First-principles data

trigonal Sc₃NiGa₃Si₂ (space group P31m), neutral Si-site vacancy (V_{Si}), 27-atom cell; DFT (r2SCAN); mean outward relaxation of the nearest neighbours around the defect: -0.052 Å; max. displacement of host atoms: 0.079 Å
monoclinic Mg₃Zn₄O₇ (space group C2/m), neutral Zn-site vacancy (V_{Zn}) (site 2 of 2), 28-atom cell; DFT (r2SCAN); mean outward relaxation of the nearest neighbours around the defect: 0.137 Å; max. displacement of host atoms: 0.168 Å
tetragonal Hf₅TiC₆ (space group P4/mmm), neutral C-site vacancy (V_{C}) (site 3 of 4), 48-atom cell; DFT (r2SCAN); mean outward relaxation of the nearest neighbours around the defect: 0.105 Å; max. displacement of host atoms: 0.135 Å
Pb2SnSe2Te (space group P-3m1), neutral Pb vacancy, 24-atom cell; DFT (r2SCAN); mean outward relaxation of the nearest neighbours around the defect: 0.127 Å; max. displacement of host atoms: 0.323 Å